Simulation summary

Calculations on the (110) face of Ag₃Au₈In₂ (Cmmm) (d_slab = 7.0 Å) with HSE06 yield a calculated energy gap of 0.00 eV.

Calculations on the (110) face of Cl₄F₂Rb₂V (C2/m) (d_slab = 5.6 Å) with CHGNet 0.3.0+D3(BJ) (machine-learned potential) yield a surface energy per unit area of 0.14 J/m2.